Simulation summary

gas-phase dissociative ionization e⁻ + Ru(allyl)I → RuI + allyl⁺ + 2 e⁻
functional: CCSD(T)//ωB97X-D3(BJ)
remark: not checked against measurements
reaction threshold energy from thermochemistry at 0 K: 11.35 eV